Calculated properties

cubic TiAl7 (space group Fm-3m, no. 225), neutral Ti vacancy, 32 atoms/cell
functional: r2SCAN+rVV10
average DOS within approximately ±0.4 eV of the Fermi level: 0.475 states/eV per atom

hexagonal MnPd3 (space group P63/mmc, no. 194), neutral Mn vacancy, 24 atoms/cell
functional: HSE06
average DOS within approximately ±0.4 eV of the Fermi level: 0.493 states/eV per atom
spin polarisation of the electronic states near the Fermi level: -56.28 %
total spin moment ms of the cell: 27.16 μB
max. atomic spin moment ms: 4.475 μB

hexagonal TiSe (space group P-6m2, no. 187), I replacing Se, 1 of 18 replaced
functional: optB88-vdW
average DOS within approximately ±0.4 eV of the Fermi level: 0.468 states/eV per atom

Au3CuIn2 (space group P4mm), Pb substituting for In (next to 6 Au and 4 Cu), 1 in 8
functional: MS-B86bl
average DOS within approximately ±0.4 eV of the Fermi level: 0.317 states/eV per atom

orthorhombic RuAl6 (space group Cmcm, no. 63)
functional: OFR2
average DOS within approximately ±0.4 eV of the Fermi level: 0.276 states/eV per atom

Sr4Zn3Ga (space group Pmm2)
functional: HSE06
average DOS within approximately ±0.4 eV of the Fermi level: 0.663 states/eV per atom

tetragonal VCuGa2 (space group P4/mmm, no. 123), neutral antisite vanadium on the Cu sublattice, 32 atoms/cell
functional: HSE06
average DOS within approximately ±0.4 eV of the Fermi level: 0.239 states/eV per atom

monoclinic Ba3Zn4Si4 (space group C2/m, no. 12), Al replacing Zn (4-fold site), 1 of 12 replaced
functional: PBEsol
average DOS within approximately ±0.4 eV of the Fermi level: 0.371 states/eV per atom

trigonal Tb3Mn3Ga2Si (space group P31m, no. 157), Al replacing Ga, 1 of 6 replaced
functional: HSE06
average DOS within approximately ±0.4 eV of the Fermi level: 0.542 states/eV per atom
spin polarisation of the electronic states near the Fermi level: -11.55 %
total spin moment ms of the cell: 89.41 μB
max. atomic spin moment ms: 6.019 μB

hexagonal ScZn2 (space group P6/mmm, no. 191), neutral Zn vacancy, 36 atoms/cell
functional: r2SCAN
average DOS within approximately ±0.4 eV of the Fermi level: 0.650 states/eV per atom

tetragonal Ta3Mo2Rh (space group P4/mmm, no. 123)
functional: LDA
average DOS within approximately ±0.4 eV of the Fermi level: 0.655 states/eV per atom

hexagonal ZrTiCSe (space group P63mc, no. 186), B replacing C, 1 of 8 replaced
functional: HSE06
average DOS within approximately ±0.4 eV of the Fermi level: 0.201 states/eV per atom